Simulation summary

When unstrained BP (F-43m) is measured, the band gap is 2.0 eV (298 K). When zinc blende boron phosphide (F-43m) (-2.4% strain along [001], no Poisson relaxation) is calculated with r²SCAN, the computed energy band gap is 0.99 eV.
Measurements on Sb2Se3 (orthorhombic, Pnma) find a formation enthalpy of -127 kJ/mol. We ran HSE on antimony triselenide (P21/m) and found that its E_form is -0.23 eV/atom.
Measurements on Ga2O3 (C2/m) at ambient pressure find a refractive index of 1.88 (single crystal, at 980 nm, higher of two values). Measurements on Ga2O3 (β, C2/m) at ambient pressure find an electronic permittivity of 3.57. When gallium(III) oxide (R-3) (under 3 GPa) is calculated with r²SCAN, the lowest Γ-point phonon frequency excluding acoustic modes (imaginary reported as negative) is 137.4 1/cm, the orientationally averaged electronic relative permittivity ε_r,∞ is 3.831, the isotropically averaged refractive index n(λ → ∞) is 1.957 and the optical anisotropy Δn (n_e − n_o) is -0.089.
When BiMg2AsP2 (P1) is calculated with TPSS, the atomic volume is 24.2 Å^3/atom.
We ran OFR2 on D022 Ni3Mo and found that its E_form is -0.07 eV/atom.
When Cu2Pt5Pd (I4/mmm) is calculated with HSE, the highest Γ-point phonon frequency of the simulation cell is 235.5 1/cm and the energy relative to the composition-weighted average of Pd3Cu and Pt3Cu in their Pm-3m forms is -0.291 meV atom⁻¹.
When BeZn3Te4 (P-43m) is calculated with GGA-PBEsol, the E_form is -0.38 eV/atom.
We ran GGA-PBEsol on V3GaC2 (P63/mmc) and found that its atomic volume is 10.6 Å^3/atom.